Simulation summary

Calculations on Sn on Zn's site near the interface of amorphous Al2O3 on amorphous InGaZn4O7 (0.3 Å into the amorphous Al2O3 from interface 2, at a site bonded to 3 O) with HISS (remark: one site in one model; the same calculation in HSE06 missed its lab check) yield a transition level above valence band of amorphous InGaZn4O7 (+2/0) of 2.43 eV.